Simulation summary

r2SCAN ΔSCF run on amorphous In-Ga-Zn oxide (In:Ga:Zn = 5:1:6), Ga atom (neighbours O at 1.82, 1.88, 1.90, 2.02 and 2.16 Å; nearest metal Zn at 2.91 Å), defect-free, quenched sample 6 (remark: not checked against measurements; a learned potential made the glass) finished: core-electron binding energy shift ΔCEBE of Ga 2p from the Ga mean in the defect-free film = -0.02 eV
r2SCAN on HSE06 geometries run on 4H-CSi, pair made of a substitutional vanadium impurity at the Si site and a substitutional S impurity at the C site, 4H, charge state 0, S = 3/2, C(k) and Si(k) sites, approx. Cs symmetry finished: spin population summed over all C atoms = 0.33 electrons, spin population summed over all S atoms = 0.08 electrons, spin population summed over all Si atoms = 0.49 electrons, spin population summed over all V atoms = 2.11 electrons
PBEsol at r2SCAN's lattice run on zinc-blende CdTe, substitutional F impurity at the Te site, charge state +1, C_2v symmetry finished: mean F–Cd distance over 2 neighbors of the defect F atom in a 64-site cell with one k-point = 2.211 Å
LDA run on Ti-site co-doped Ruddlesden-Popper Sr5Ti4O13 (1 Al + 1 Nb per 2-formula-unit cell), lowest-energy arrangement found, stress-free, space group C2, axes of the ideal Ruddlesden-Popper cell with a ≤ b, single domain at 0 K, clamped strain (remark: the same calculation in r2SCAN+rVV10 missed its lab check) finished: lowest principal value of the static dielectric constant κ = 31.0, intermediate principal component of the diagonalized static dielectric tensor = 117, static dielectric constant εs (largest principal component) = 121
rev-vdW-DF2//r2SCAN+rVV10 run on bulk solid phase of CuCl2 (C2/m), etch reaction CuCl2(s) + 2 H(Me2amd)(g) → Cu(Me2amd)2(g) + 2 HCl(g) (Me2amd = N,N'-dimethylacetamidinate) (remark: only r2SCAN+rVV10 has a lab check's verdict) finished: overall ΔE per removed atom = 2.34 eV
HSE06 ΔSCF on r2SCAN+rVV10 geometries run on hydroxylated monoclinic ZrO2(-111), with 4.5 bridging OH per nm², O atom (bonded to C and Hf, and to Zr of the surface; one of 2 alike) of intact adsorbed Hf(OMe)4, coverage 0.75 per nm² (remark: not checked against measurements; a bond of the surface opens) finished: ΔBE(O 1s) vs. O bonded to C and Hf in Hf(OMe)4(g) = -0.66 eV
r2SCAN+rVV10 run on GaAs(110)-supported Fe_5 cluster (bare support) (remark: this method missed its lab check; reactions weren't searched for, so a lower one may exist) finished: relative energy of the surface-bond-cleaving geometry versus the lowest-lying intact geometry = -1.85 eV
r2SCAN+rVV10 run on α-cristobalite SiO2(101) surface with 4.9 single silanol groups per nm², band of the Si-O stretch of OH bonded to Si (one mode per cell) at the reacting site after the step O-H* + InMe3 → O-InMe2* + CH4, 1.6 nm² per periodic cell (remark: not checked against measurements; the product may have lower forms) finished: absolute IR intensity A per cell (E-field perpendicular to the surface) = 54 km/mol
r²SCAN run on In-Ga-Zn oxide (amorphous, 1:3:6 metal atomic ratio), O atom (bonded to 1 Ga and 2 Zn; 3.02 Å from the defect) at interstitial H (charge -1; as a hydroxyl; nearest metals Zn at 2.6 Å, Zn at 2.7 Å, Zn at 2.9 Å, Ga at 3.0 Å and In at 3.2 Å) (remark: such values missed their lab check; a learned potential made the glass; it may ionize in a larger cell; metals trap two of the electrons, and in HSE06 such forms are almost never as stable as charge +1) finished: ¹⁷O NMR quadrupolar coupling parameter C_Q = 4.98 MHz, electric field gradient asymmetry parameter = 0.44
B3LYP-D4/C-PCM run on H3PO4-assisted hydrolysis of the B-O bond in B(OH)F-OSi(OH)3 (a borosilicate glass cluster model) in aqueous solution, microsolvated by 3 extra waters, 1 mol/L etchant, associative route (remark: this method missed its lab check; rough, as its top isn't a saddle) finished: Gibbs free energy increase at 25 °C between the two points that define the ωB97M-V barrier = 49.9 kJ mol⁻¹
PBEsol ΔSCF on r2SCAN+rVV10 geometries run on Ru(0001), with a quarter layer of O in hcp hollows (2×2), surface Ru atom (bonded to H and 9 Ru; 1.2 Å below the adsorbate-free surface's top heavy atom; one of 2 alike) beside intact adsorbed Hf(MeCp)2Me(OMe), coverage 0.57 per nm² (remark: its lab check passed, but had no case like this; at best metastable, as a reacted form is lower) finished: binding energy of the Ru 3d5/2 photoemission line (zero at the Fermi level, calibrated using one measured line) = 279.58 eV, Ru 3d5/2 binding energy shift relative to the substrate peak = -0.42 eV
HISS run on V_As defect in the interface region of HfO2 on GaAs(110), IF 1, upper (110) GaAs face against HfO2, depth 7.1 Å in GaAs, NN: 4 Ga (remark: one site in one model; a metastable level in HSE06; the same calculation in HSE06 missed its lab check) finished: (+3/+2) charge transition level above the VBM of GaAs = 0.26 eV, (+1/0) charge transition level above the VBM of GaAs = 0.98 eV, (0/-1) charge transition level above the VBM of GaAs = 0.88 eV
HSE06+D3(BJ) run on O dangling bond (backed by two Hf) near the interface of amorphous HfO2 on monolayer MoS2, 1.5 Å into the a-HfO2 from interface 2 (remark: one site in one model; this method missed its lab check) finished: CTL (+1/-1) referenced to the VBM of single-layer MoS2 = 0.54 eV
ωB97M-V//r2SCAN+rVV10 run on iPrOH adsorbed on bare In0.5Ga0.5As(110), non-dissociative adsorption, θ = 0.69 nm⁻² (remark: the same calculation in r2SCAN+rVV10 missed its lab check; the alloy is an ordered stand-in) finished: E_slab+ads − E_slab − E_ads,free = -1.17 eV
G0W0@ωB97X-D3(BJ)//ωB97X-D3(BJ) run on gaseous Ru(Me-amd)2, name: bis(N,N'-dimethylacetamidinato)ruthenium (remark: not checked against measurements) finished: binding energy of occupied level 13 counted down from the HOMO, degenerate levels counted once = 10.6 eV, binding energy of occupied level 14 counted down from the HOMO, degenerate levels counted once = 10.8 eV, binding energy of occupied level 15 counted down from the HOMO, degenerate levels counted once = 11.3 eV, binding energy of occupied level 16 counted down from the HOMO, degenerate levels counted once = 11.6 eV, binding energy of occupied level 17 counted down from the HOMO, degenerate levels counted once = 11.8 eV, binding energy of occupied level 18 counted down from the HOMO, degenerate levels counted once = 12.0 eV
harmonic transition-state theory on RPBE//rev-vdW-DF2 run on the reaction SiH3Cl* → SiH2Cl* + H* on Ni/Si-terminated NiSi(111) precovered with 1.9 dmap per nm², 1.54 nm² cell, dmap: 1-dimethylamino-2-propoxide (remark: the layer has a lower arrangement that the search missed; the reactant is unbound in this method, so this means little) finished: log10 of the forward rate constant in s⁻¹ at 200 °C = 11.2, log10 of the forward rate constant in s⁻¹ at 300 °C = 11.4, log10 of the forward rate constant in s⁻¹ at 400 °C = 11.6